With SCAN+rVV10, we obtain for the (100) surface plane of RhTiSi [Pnma] (12.4 Å film) a workfunction of 3.50 eV.
With LDA, we obtain for the (100) surface of ScAsS [P4/nmm] (9.1 Å film) a workfunction of 5.17 eV.
Calculations on the (10-10) surface plane of Al2Ag3Au3 [P-62m] (6.3 Å film) with r2SCAN (remark: doubtful) yield a workfunction of 4.56 eV.
With HLE17, we obtain for the (010) surface plane of PdMnTe4 [C2/m] (6.0 Å film) a workfunction of 5.80 eV.
With LDA, we obtain for the (100) surface plane of V3Ti [P4/nmm] (7.5 Å film) a workfunction of 3.76 eV.
Calculations on the (0001) surface plane of ZrHf3Mg3 [P63/m] (7.4 Å film) with r2SCAN+SOC yield a workfunction of 4.01 eV.
Calculations on the (10-10) surface plane of TiPo [P63/mmc] (9.7 Å film) with HSE06 yield a workfunction of 3.82 eV.
Calculations on the (010) surface plane of ReUB4 [Cmmm] (9.3 Å film) with PBEsol yield a workfunction of 3.21 eV.
With SG4, we obtain for a film with its surfaces parallel to the (100) planes of Sn2ZnY (about 9 Å thick, with Si for the outermost Sn) a workfunction of 3.81 eV.
Calculations on a film with its surfaces parallel to the (001) planes of In2Mg2Ca3 (about 10 Å thick (on the ordered crystal's own axes), with Ba for the outermost Ca) with r2SCAN yield a workfunction of 2.08 eV.
Calculations on the (100) surface plane of SnHf2 [I4/mcm] (13.6 Å film) with r2SCAN yield a workfunction of 3.40 eV.
With PBEsol, we obtain for a neutral Se monovacancy (V_Se) (next to 1 Pt and 2 Sn) in a sheet of Pt2Sn2TiSe10 (30-atom cell) a workfunction of 5.06 eV.
Calculations on the (110) surface of Mn2CoZn [P4mm] (8.0 Å film) with HISS (remark: doubtful) yield a workfunction of 4.47 eV.
Calculations on a (10-10) film of La6AlSb2 (about 7 Å thick (on the ordered crystal's own axes)) with PBEsol yield a workfunction of 2.80 eV.
Calculations on a film with its surfaces parallel to the (010) planes of Ga2Sr2BaSi2 (about 12 Å thick (on the ordered crystal's own axes), with Ca for the outermost Ba) with PBEsol yield a workfunction of 3.41 eV.
With HSE06, we obtain for the (110) surface of In5Sn6 [C2/m] (10.8 Å film) (remark: doubtful: the cells may differ in a second way, such as a distortion that only some of them made, so their differences needn't come from the stated change) a workfunction of 4.03 eV.
Calculations on the (11-20) surface plane of CoTiSi4 [R-3m] (7.2 Å film) with LDA yield a workfunction of 4.75 eV.
With HSE06, we obtain for the (11-20) surface of La2Au6Al [P-3m1] (6.3 Å film) a workfunction of 4.18 eV.
Experiment gives GaN (P63mc) a work function of 4.1 eV. Calculations on the (110) surface plane of B1 GaN (7.5 Å film) with PBEsol yield a workfunction of 4.74 eV.
With PBEsol, we obtain for the (001) surface plane of Cu6NiPt5 [Immm] (11.4 Å film) a workfunction of 5.35 eV.
Calculations on the (100) surface plane of AlHf2 [I4/mcm] (13.5 Å film) with r2SCAN yield a workfunction of 3.25 eV.
With HISS, we obtain for the (11-20) surface plane of InV4C2As [P-6m2] (7.6 Å film) a workfunction of 4.03 eV.
Calculations on the (010) surface plane of NbTa11 [Cmmm] (13.9 Å film) with r2SCAN+SOC yield a workfunction of 4.84 eV.
With PBEsol, we obtain for the (110) surface plane of ScCaSe2 [P4/mmm] (5.6 Å film) a workfunction of 2.88 eV.